{"compound": "amorphous SiO2 with 4.1 OH/nm²", "system": "reaction O-[C3H9Si]* + CoCp2 → O-Co(C5H5)* + [C3H9Si]C5H5 (CoCp2 = bis(cyclopentadienyl)cobalt) at a full inhibitor layer of (dimethylamino)trimethylsilane (bound by SiMe3(NMe2) + H* → SiC3H9* + C2H7N; 2.8 per nm²), cell footprint 1.45 nm², gas pressure set to 10 Pa", "method": "transition-state theory on rev-vdW-DF2//r²SCAN+rVV10", "remark": "not checked against measurements; from a constrained structure, not a true saddle; one patch of a glass that a learned potential made; the slab has a lower form; with estimated vibrations", "base-10 logarithm of the unimolecular rate constant from the adsorbed state in s⁻¹ at 250 °C": -22.5}